TaReS4 in P-6m2, #187, 2 GPa by PBEsol → density of states within about 0.2 eV of the Fermi energy 0.737 states/eV per atom
B2 AlRh in Pm-3m, on the lattice of FeRh by SCAN (remark: doubtful) → density of states within about 0.2 eV of the Fermi energy 0.226 states/eV per atom, Fermi velocity averaged over the Fermi surface 6.050 10⁵ m/s
Ni3Ag2CuSn2 in Pmm2, +1% biaxial strain in the (001) plane by LAK → density of states within about 0.2 eV of the Fermi energy 0.485 states/eV per atom
TiRh in P4/mmm, +1.2% biaxial strain in the (001) plane by r²SCAN → density of states within about 0.2 eV of the Fermi energy 1.175 states/eV per atom, Fermi velocity averaged over the Fermi surface 3.662 10⁵ m/s, mean biaxial stress (tension positive) 2.012 GPa
CuSn3O4 in P4mm, #99 by r²SCAN → density of states within about 0.2 eV of the Fermi energy 0.197 states/eV per atom
SnS2, free-standing 2D crystal, at the lattice parameters of WS2 by rev-vdW-DF2 → density of states within about 0.2 eV of the Fermi energy 0.622 states/eV per atom
SrNbRu2Si2 in P4mm, #99 by PBE → density of states within about 0.2 eV of the Fermi energy 0.801 states/eV per atom
ZnTiO3 in Pm-3m, on the lattice of CdTiO3 by r²SCAN (remark: doubtful) → density of states within about 0.2 eV of the Fermi energy 0.041 states/eV per atom